crystal & symmetry & method & result \\
\hline
hexagonal ScFe$_6$Sn$_6$ & No. 191 & r²SCAN & max. atomic moment 2.70 μB; magnetisation μ$_{0M}$ 0.00 T; magnitude of the spin polarization at the Fermi level 0.00 %; energy by which FM order is favored over the best competing order -11 meV per magnetic atom \\
orthorhombic La$_3$CBi & No. 62 & r²SCAN & G 27 GPa; Young modulus 69 GPa \\